DFT results

r2SCAN meta-GGA predicts that ordered CuTe₀.₂₅S₀.₇₅ (Pmn2₁, orthorhombic) has a copper 3d density of states at the Fermi energy per eV per copper atom of 0.48, a tellurium 5s density of states at the Fermi energy per eV per tellurium atom of 0.011, a tellurium 5p density of states at the Fermi energy per eV per tellurium atom of 1.33 and a sulfur 3p density of states at the Fermi energy per eV per sulfur atom of 0.67.
r2SCAN meta-GGA gives Sc₂Zr₂Co₂In₅ (P2/m, monoclinic) a scandium 3d density of states at the Fermi energy per eV per scandium atom of 0.70, a zirconium 4d density of states at the Fermi energy per eV per zirconium atom of 0.63, a cobalt 3d density of states at the Fermi energy per eV per cobalt atom of 0.38, an indium 5s density of states at the Fermi energy per eV per indium atom of 0.034 and an indium 5p density of states at the Fermi energy per eV per indium atom of 0.36.
r2SCAN meta-GGA predicts that Ag₆ZnAl₅ (C2/m, monoclinic) has a silver 4d density of states at the Fermi energy per eV per silver atom of 0.067, a zinc 3d density of states at the Fermi energy per eV per zinc atom of 0.011 and an aluminum 3p density of states at the Fermi energy per eV per aluminum atom of 0.34.
r2SCAN meta-GGA gives NbRhAl (P6₃/mmc, hexagonal) a niobium 4d density of states at the Fermi energy per eV per niobium atom of 0.76, a rhodium 4d density of states at the Fermi energy per eV per rhodium atom of 0.35 and an aluminum 3p density of states at the Fermi energy per eV per aluminum atom of 0.11.